First-principles data

Sn-site Pb (site 6 of 8) in Sn8Cu3Au5 [P3m1] (1 in 24) was studied in hybrid DFT (HSE06), where its electronic density of states near the Fermi level (within about 0.4 eV) equals 0.296 states/eV per atom.
Within DFT (PBEsol), a neutral O-site vacancy (site 2 of 3) in CuB2SnO6 [P-1] (30-atom cell) is found to have a calculated maximum bandgap in the neighbourhood of the Fermi energy of 0.656 eV and a calculated E_LUMO − E_HOMO of 0.000 eV.
Y6RhZn [C2/m] was studied in vdW-DF-C09, where its electronic density of states near the Fermi level (within about 0.4 eV) equals 1.280 states/eV per atom.
Within DFT (LDA), a neutral Ge-on-Te antisite (site 2 of 2) in La6GeBi2Te3 [C2/m] (36-atom cell, from the pure elements) (remark: doubtful: it includes the strain energy of another functional's geometry) is found to have a ΔE_f of 1.88 eV.
Sn2W2Te5S3 [P1] was studied in BEEF-vdW (remark: doubtful: it includes the strain energy of another functional's geometry), where its alloy formation enthalpy from the Cm parent compounds WSnTe4 and WSnS4 equals -12.85 meV atom⁻¹.
Within vdW-DF-cx, a (110)-oriented surface of Cu3InO2 [Cmce] (9.2 Å film) is found to have an ionization energy of 4.64 eV.
A (110)-oriented surface of GaMn2Mo [Fm-3m] (4.1 Å film) was studied in DFT (PBEsol) (remark: doubtful), where its electronic density of states near the Fermi level (within about 0.2 eV) equals 1.010 states/eV per atom, its electron spin polarization in an energy window around E_F equals 6.16 % and its largest on-site spin moment equals 1.956 μB.
A two-dimensional structure of Sn2O3 [R-3] (1 layer) was studied in sX-LDA, where its calculated minimum direct band gap equals 3.864 eV.
ZnMg3S4 [Fmm2] was studied in hybrid DFT (HSE06), where its calculated energy band gap equals 4.19 eV.
Within HSEsol, a (11-20)-oriented surface of HgNaRbF6 [P312] (8.8 Å film) (remark: doubtful: it includes the strain energy of another functional's geometry) is found to have an E_surf of 0.03 J m⁻².
Within MACE-MPA-0 (machine-learned potential), ZnCu2Sc2 [P4/mbm] is found to have a Voigt–Reuss–Hill shear modulus of 27.22 GPa, an isotropic Young's modulus in the Voigt–Reuss–Hill (VRH) scheme of 72.41 GPa, an elastic stiffness constant C11 of 106.1 GPa, an elastic stiffness constant C12 of 52.66 GPa, an elastic stiffness constant C13 of 61.24 GPa and an elastic stiffness constant C33 of 80.70 GPa.
Within DFT (PBEsol), a (11-20)-oriented surface of InNb4B2P [P-6m2] (6.5 Å film) is found to have an electron work function of 3.87 eV.
Se-site P in SnInNi3Se2 [R-3m] (1 in 8) was studied in DFT (PBEsol), where its electronic density of states near the Fermi level (within about 0.4 eV) equals 0.503 states/eV per atom.
Within DFT (r2SCAN), N-site O (next to 1 Cr) in CrZr2LaN4 [P21/m] (1 in 16) is found to have an electronic density of states near the Fermi level (within about 0.4 eV) of 0.451 states/eV per atom.
A neutral Ni-on-Co antisite (next to 5 Co, 3 Ge, 3 Ni and 2 Si) in NiCo3SiGe [Pmn21] (24-atom cell) was studied in r²SCAN+rVV10, where its electronic density of states near the Fermi level (within about 0.4 eV) equals 0.532 states/eV per atom, its electron spin polarization in an energy window around E_F equals -28.70 %, its net spin magnetic moment per cell equals 10.26 μB and its largest on-site spin moment equals 1.187 μB.
Within DFT (PBEsol), AgCs2Cl7 [I4/mmm] (remark: without LO-TO splitting) is found to have an ω_max(Γ) of 352 cm-1.
Within HSE12s, a neutral C-site vacancy in AlTi8C4 [I4/m] (26-atom cell) is found to have an electronic density of states near the Fermi level (within about 0.4 eV) of 0.488 states/eV per atom.
LaPdAg2In4 [R-3m] was studied in MACE-MPA-0 (machine-learned potential), where its formation energy per atom equals -0.33 eV/atom.
Within r²SCAN-L, Au-site Pt (site 4 of 4) in Al8Au4CaSi [P4mm] (1 in 8) is found to have an electronic density of states near the Fermi level (within about 0.4 eV) of 0.294 states/eV per atom.
Mg-site Be in Cd3MgSSe3 [Cm] (1 in 4) was studied in DFT (r2SCAN), where its cell length a equals 15.56 Å, its lattice parameter b equals 4.235 Å, its c-axis length equals 7.295 Å, its mean dopant–neighbour distance over the 4 closest atoms equals 2.298 Å and its relative change in mean atomic volume equals -2.451 %.
A (010)-oriented surface of ZnHgSeTe [Pmn21] (8.7 Å film) was studied in hybrid DFT (HSE06) (remark: doubtful: this k-mesh is coarse for a metal), where its ionization energy equals 5.45 eV.
Within DFT (PBEsol), Al8Cu2Ag2Pt3Ni [Fmm2] is found to have an electronic density of states near the Fermi level (within about 0.4 eV) of 0.298 states/eV per atom and an alloy formation enthalpy from the Pmm2 parent compounds Pt2AgCuAl4 and Ni2AgCuAl4 of 10.10 meV atom⁻¹.
Within DFT (r2SCAN), Hf2TiNbSi8 [Pm] is found to have a cell length a of 7.187 Å, a lattice parameter b of 3.614 Å and a c-axis length of 7.325 Å.
A (010)-oriented surface of Al5CuPtSr [Imm2] (10.9 Å film) was studied in DFT (r2SCAN), where its calculated energy band gap equals 0.00 eV.
Zr-site Bi in PbZr2Ba3O9 [P-3m1] (1 in 6) was studied in DFT (LDA), where its calculated E_LUMO − E_HOMO equals 0.000 eV.
Within optB88-vdW, AuIr2Lu2YMg3 [Amm2] is found to have an electronic density of states near the Fermi level (within about 0.4 eV) of 0.582 states/eV per atom.
Sn-site Ge (site 4 of 4) in Sn4Cu3Ag9 [Pm] (1 in 8) was studied in hybrid DFT (HSE06), where its electronic density of states near the Fermi level (within about 0.4 eV) equals 0.246 states/eV per atom.
Within r²SCAN+D4, a two-dimensional structure of MgTe [R-3m] (1 layer) (remark: doubtful: it includes the strain energy of another functional's geometry) is found to have a formation energy per atom of -0.94 eV/atom.
Sb-site Si (6-fold site) in a sheet of Bi2Sb2S3Se3 (1 in 12) was studied in DFT (r2SCAN), where its largest on-site spin moment equals 0.049 μB.
Within r²SCAN+SOC, the (110) surface of AuAg [Pmma] (12.2 Å film) is found to have an electron work function of 4.64 eV.
Within DFT (PBEsol), a neutral B interstitial in In3Au3Sr [Pmmn] (28-atom cell) is found to have an electronic density of states near the Fermi level (within about 0.4 eV) of 0.345 states/eV per atom.
A (110)-oriented surface of Al2GeTe [I-42d] (6.3 Å film) was studied in DFT (r2SCAN), where its CBM depth below vacuum equals 4.90 eV.